Computed values

a 2-atom Fe cluster on Si(111), with one CH3 on each top Si atom, lowest form found, unreacted with the surface by r2SCAN+rVV10 (remark: this method missed its lab check; an atom lies within the surface; the lowest form lies wholly beneath the top layer; the flat form isn't level) -> E$_f$/atom, referenced to the bulk metal 1.57 eV, binding energy per atom relative to free atoms (positive = bound) 3.31 eV
5-atom Pd cluster on θ-TaN(0001) with a full layer of NH in the sites of the next N, most stable configuration found, no reaction with the surface by RPBE (remark: the same calculation in r2SCAN+rVV10 missed its lab check; a lower flat form between the capping groups may have been missed; this method wrongly makes the bulk metal magnetic; a cluster changed between flat and heaped in this method; an idealized termination) -> E$_f$/atom, referenced to the bulk metal 1.54 eV